compound; space group; system; theory; result
MnCo7 intermetallic; #225; under biaxial strain of +2% in the (001) plane, other dimensions fixed; MEAM (force field); "E(ε) − E(0) 11.20 meV/atom; mean in-plane stress σ∥ (positive = tensile) 7.690 GPa"
C9H5N; #2; -; rVV10; wavenumber of the lowest-lying optical phonon at the Brillouin zone centre (negative if imaginary) 26.75 1/cm